DFT results

formula	system	method	remark	result
an isolated pair of neutral Ne and P atoms	lowest electronic state found, relative to the separate atoms	scalar-relativistic ωB97M-V	not checked against measurements	two-body interaction energy at 0.35 Å separation 997.4 eV; two-body interaction energy at 0.4 Å separation 719.4 eV; two-body interaction energy at 0.45 Å separation 540.2 eV; two-body interaction energy at 0.5 Å separation 420.5 eV; two-body interaction energy at 0.6 Å separation 260.6 eV; two-body interaction energy at 0.7 Å separation 149.8 eV
an isolated pair of neutral W and Bi atoms	lowest electronic state found, relative to the separate atoms	scalar-relativistic Hartree-Fock	not checked against measurements	two-body interaction energy at 0.45 Å separation 8071.5 eV; two-body interaction energy at 0.5 Å separation 5596.1 eV; two-body interaction energy at 0.6 Å separation 2899.6 eV; two-body interaction energy at 0.7 Å separation 1622.8 eV; two-body interaction energy at 0.8 Å separation 951.3 eV; two-body interaction energy at 0.9 Å separation 579.7 eV
isolated system of one neutral manganese atom and one neutral lutetium atom	lowest-energy electronic solution found, vs. two non-interacting atoms	scalar-relativistic ωB97M-V	not checked against measurements	two-body interaction energy at 0.7 Å separation 641.4 eV; two-body interaction energy at 0.8 Å separation 357.1 eV; two-body interaction energy at 0.9 Å separation 203.7 eV; two-body interaction energy at 1 Å separation 119.8 eV; two-body interaction energy at 1.1 Å separation 72.04 eV; two-body interaction energy at 1.2 Å separation 43.82 eV
isolated system of one neutral germanium atom and one neutral barium atom	lowest-energy electronic solution found, vs. two non-interacting atoms	scalar-relativistic CCSD(T)	not checked against measurements	two-body interaction energy at 0.4 Å separation 4927.0 eV; two-body interaction energy at 0.45 Å separation 3463.0 eV; two-body interaction energy at 0.5 Å separation 2515.5 eV; two-body interaction energy at 0.6 Å separation 1426.4 eV; two-body interaction energy at 0.7 Å separation 854.1 eV; two-body interaction energy at 0.8 Å separation 516.8 eV
isolated system of one neutral hydrogen atom and one neutral rubidium atom	lowest-energy electronic solution found, vs. two non-interacting atoms	scalar-relativistic PBE0	not checked against measurements	two-body interaction energy at 0.05 Å separation 7143.9 eV; two-body interaction energy at 0.07 Å separation 4477.8 eV; two-body interaction energy at 0.1 Å separation 2630.6 eV; two-body interaction energy at 0.125 Å separation 1835.2 eV; two-body interaction energy at 0.15 Å separation 1336.0 eV; two-body interaction energy at 0.2 Å separation 769.9 eV
isolated system of one neutral magnesium atom and one neutral strontium atom	lowest-energy electronic solution found, vs. two non-interacting atoms	scalar-relativistic CCSD(T)	not checked against measurements	two-body interaction energy at 2.2 Å separation 4.185 eV; two-body interaction energy at 2.4 Å separation 2.866 eV; two-body interaction energy at 2.6 Å separation 1.881 eV; two-body interaction energy at 2.8 Å separation 1.142 eV; two-body interaction energy at 3 Å separation 0.658 eV; two-body interaction energy at 3.25 Å separation 0.299 eV
isolated system of one neutral magnesium atom and one neutral molybdenum atom	lowest-energy electronic solution found, vs. two non-interacting atoms	scalar-relativistic PBE0	not checked against measurements	two-body interaction energy at 0.2 Å separation 9407.9 eV; two-body interaction energy at 0.25 Å separation 5793.8 eV; two-body interaction energy at 0.3 Å separation 3772.8 eV; two-body interaction energy at 0.35 Å separation 2590.8 eV; two-body interaction energy at 0.4 Å separation 1860.1 eV; two-body interaction energy at 0.45 Å separation 1369.7 eV
isolated system of one neutral calcium atom and one neutral bromine atom	lowest-energy electronic solution found, vs. two non-interacting atoms	scalar-relativistic r2SCAN	not checked against measurements	two-body interaction energy at 1.2 Å separation 57.92 eV; two-body interaction energy at 1.3 Å separation 39.97 eV; two-body interaction energy at 1.4 Å separation 27.36 eV; two-body interaction energy at 1.5 Å separation 18.06 eV; two-body interaction energy at 1.6 Å separation 11.35 eV; two-body interaction energy at 1.8 Å separation 2.987 eV
an isolated pair of neutral N and Ir atoms	lowest electronic state found, relative to the separate atoms	scalar-relativistic r2SCAN	not checked against measurements	two-body interaction energy at 0.5 Å separation 811.4 eV; two-body interaction energy at 0.6 Å separation 445.0 eV; two-body interaction energy at 0.7 Å separation 245.0 eV
isolated system of one neutral zirconium atom and one neutral xenon atom	lowest-energy electronic solution found, vs. two non-interacting atoms	scalar-relativistic ωB97M-V	not checked against measurements	two-body interaction energy at 1.4 Å separation 65.89 eV; two-body interaction energy at 1.5 Å separation 46.00 eV; two-body interaction energy at 1.6 Å separation 32.30 eV; two-body interaction energy at 1.8 Å separation 16.10 eV; two-body interaction energy at 2 Å separation 7.892 eV; two-body interaction energy at 2.2 Å separation 3.829 eV
isolated system of one neutral nitrogen atom and one neutral germanium atom	lowest-energy electronic solution found, vs. two non-interacting atoms	scalar-relativistic MP2	not checked against measurements	two-body interaction energy at 0.125 Å separation 10634.6 eV; two-body interaction energy at 0.15 Å separation 7655.1 eV; two-body interaction energy at 0.2 Å separation 4348.4 eV; two-body interaction energy at 0.25 Å separation 2732.5 eV; two-body interaction energy at 0.3 Å separation 1853.8 eV; two-body interaction energy at 0.35 Å separation 1284.7 eV
an isolated pair of neutral Br and Te atoms	lowest electronic state found, relative to the separate atoms	scalar-relativistic LDA	not checked against measurements	two-body interaction energy at 0.7 Å separation 902.0 eV; two-body interaction energy at 0.8 Å separation 547.4 eV; two-body interaction energy at 0.9 Å separation 337.9 eV; two-body interaction energy at 1 Å separation 215.8 eV; two-body interaction energy at 1.1 Å separation 141.9 eV; two-body interaction energy at 1.2 Å separation 94.86 eV